Simulation summary

[r2SCAN-D4/SMD//B3LYP-D4] SiH2(OH)-SiH(SiH3)2 + CH3CO3H reaction (aqueous Si-Si oxidation, cluster model of Si), reactants plus 3 explicit H2O, etchant conc. 1 M, multistep oxidative route (remark: this method missed its lab check; the change with temperature is unreliable): log10 of the Eyring rate per bond in s⁻¹ (80 °C, 1 mol/L of etchant) = 2.7
[transition-state theory on optB88-vdW//r2SCAN+rVV10] bare Cu(111), reaction [C5H7O2]* + HfCp(NMe2)3 → NMe2* + [C5H7O2]Hf(C5H5)(NMe2)2* (HfCp(NMe2)3 = (cyclopentadienyl)tris(dimethylamido)hafnium) at a full inhibitor layer of acetylacetone (enol) (bound by Hacac → C5H7O2* + ½ H2; 2.7 per nm²), less one molecule per cell,, 1.48 nm² cell, gas at 10 Pa (remark: not checked against measurements; an unconfirmed saddle; with estimated vibrations): Arrhenius activation energy of the reaction from the adsorbed state (250 °C) = 0.85 eV, log10 of the rate constant of the reaction from the adsorbed state in s⁻¹ (250 °C) = 1.6, log10 of the forward rate per site in s⁻¹, ignoring the reverse reaction (250 °C) = -1.9
[r2SCAN] amorphous indium gallium zinc oxide with an atomic ratio of In:Ga:Zn = 3:1:1, O atom (bonded to 3 In; 3.33 Å from the defect) at interstitial H (charge -1; as H on metal; nearest metals Zn at 1.7 Å, In at 1.9 Å, In at 3.0 Å, In at 3.3 Å and Ga at 3.4 Å) (remark: not checked against measurements; a learned potential made the glass; usually not the lowest form at this charge; without the cell's charged background, about 0.2 eV higher per unit of positive charge; with the core hole its sign may differ): initial-state O 1s binding-energy shift (relative to its element's mean in the defect-free film) = -0.71 eV, initial-state O 1s binding-energy shift (relative to the same atom without the defect) = -0.33 eV
[B2GP-PLYP-D3(BJ)//ωB97X-D3(BJ)] gas-phase dissociative electron attachment e⁻ + GeMe2(OMe)2 → GeMe(OMe)2 + CH3⁻ (remark: not checked against measurements): thermochemical threshold energy at 0 K = 3.46 eV
[a collision-limit estimate on r2SCAN-D4//PBE0-D3(BJ)] the gas-phase reaction TaF4(NH2) → TaF3(NH2) + F (remark: not checked against measurements): log10 of an upper bound on the high-pressure rate constant in s⁻¹ (200 °C) = -49.0, log10 of an upper bound on the high-pressure rate constant in s⁻¹ (300 °C) = -37.3, log10 of an upper bound on the high-pressure rate constant in s⁻¹ (400 °C) = -29.1
[optB88-vdW//rev-vdW-DF2] reaction Ru(acac)2* + O* → Ru(acac)* + CH3C(O)2CHC(CH3)O* on Ru(0001), acac: acetylacetonate (remark: the same calculation in rev-vdW-DF2 missed its lab check; only an estimate, as no saddle converged): activation barrier from the separately adsorbed reactants = 2.76 eV
[r2SCAN+rVV10] Si(100)-(2×1), with one Cl on each dimer atom, reaction BCl3 → BCl2* + Cl* (opening one of the surface's Si-Si bonds), 1.18 nm² cell: length of the new B-Si bond in the product = 2.00 Å, length of the new Cl-Si bond in the product = 2.11 Å
[LAK + Boltzmann transport with a constant relaxation time] CaIn2 [P6_3/mmc], r²SCAN geometry (remark: the same calculation in r2SCAN missed its lab check on Hall coefficients for a constant mean free path; the mean Hall coefficient's sign depends on the scattering that is assumed; so anisotropic that a polycrystal's value can lie far from the mean): ordinary weak-field Hall coefficient at 295 K (negative if electron-like) (field along a) = 52.1 ×10⁻¹⁰ m³/C, ordinary weak-field Hall coefficient at 295 K (negative if electron-like) (field along c) = 19.1 ×10⁻¹⁰ m³/C, ordinary weak-field Hall coefficient at 295 K (negative if electron-like) (averaged over directions) = 41.1 ×10⁻¹⁰ m³/C
[PBEsol] 6-atom Ru nanocluster on a single-layer 1T-SnS2 nanosheet, most favorable adsorption geometry found, cluster unreacted with the surface (remark: the same calculation in r2SCAN+rVV10 missed its lab check; a larger cell may hold a lower, longer shape; rests on an intact structure that is metastable against reacting with the surface): binding energy per atom against isolated adatoms (positive if bound) = -0.22 eV, energy per atom relative to the bulk metal = 1.82 eV, binding energy per atom against free atoms (positive if bound) = 5.95 eV
[RPBE//r2SCAN+rVV10] W(110) with a terrace F density of 0.9 per nm², etch step *WO + *F → WOF(g) (the W is an adatom, and takes F from the terrace), surface unit cell of 1.13 nm² (remark: not checked against measurements; the open-shell product is less sure): overall barrier (largest rise from any state to a later one, desorption included) = 5.29 eV
[transition-state theory on HSE06-D3(BJ)//r2SCAN+rVV10] dehydrated amorphous SiO2 with 1.4 free OH groups per nm² and strained, exposed Si atoms, tricarbonyl(trimethylenemethane)ruthenium adsorbed on a full inhibitor layer of aniline (bound by aniline → C6H6N* + H*; 1.4 per nm²), less one molecule per cell,, surface cell area 1.45 nm², p = 10 Pa (remark: not checked against measurements; one patch of a glass that a learned potential made; the slab has a lower form; with estimated vibrations): log10 of the equilibrium fractional coverage by the intact molecule, ignoring reactions (250 °C) = -7.4
[rev-vdW-DF2] surface reaction RhCl3* + H* ⟶ RhCl2* + HCl* on the Rh(111) slab (remark: this method puts whole depositions too far uphill): reaction energy (each species adsorbed separately) = 1.20 eV
[PBEsol on r2SCAN+rVV10 geometries] unsupported 6-cation-layer HfO2 (-111) slab cleaved from the monoclinic P21/c phase, bare, doped with 1 Si for Hf per 44 Å² cell, dopants in the second cation layer (remark: not checked against measurements): solution energy (taking up α-cristobalite and giving off monoclinic HfO2) = 1.844 eV per Si, change on doping in the vacuum-level step (face near the dopants minus far face) = -0.09 eV
[LAK with a full core hole on r2SCAN geometries] amorphous Ga2O3, O atom (neighbours Ga at 1.83 Å (which has 4 O), Ga at 1.83 Å (4 O), Ga at 2.02 Å (6 O)), defect-free, quenched sample 1, 1 eV broadening, energy scale calibrated to ZnO's measured peak (remark: such values missed their lab check; a learned potential made the glass): onset of the O K-edge absorption (where the cross-section reaches 0.25 Mb) = 532.60 eV, centroid of the O K-edge absorption (over 528 to 548 eV) = 538.95 eV, peak energy of the O K-edge absorption (1st of 4 peaks) = 534.8 eV, peak energy of the O K-edge absorption (2nd of 4 peaks) = 536.6 eV, peak energy of the O K-edge absorption (3rd of 4 peaks) = 539.4 eV, peak energy of the O K-edge absorption (4th of 4 peaks) = 545.5 eV
[HSE06] missing oxygen atom in amorphous In-Ga-Zn oxide with In, Ga and Zn in the atomic ratio 1:1:2, average over 5 sites with 2 Ga + 1 Zn around the O site, EF at the CBM, relative to ½O2 (remark: a learned potential made the glass; not checked against measurements; some of its traps are shallow in r2SCAN, and may ionise in a larger cell): formation energy (charge 0) = 3.78 eV
[rev-vdW-DF2] reaction 17 CuAl2(s) + Cu(acac)2(g) → 4/3 Al2O3(s) + 10/3 Al4C3(s) + 18 CuAl(s) + 7 H2(g), acac: acetylacetonate (remark: this method missed its lab check, putting depositions too far uphill): electronic reaction energy = -17.34 eV, reaction free energy with each gas at 1 bar (200 °C) = -20.57 eV, reaction free energy with each gas at 1 bar (300 °C) = -20.88 eV, reaction free energy with each gas at 1 bar (400 °C) = -21.20 eV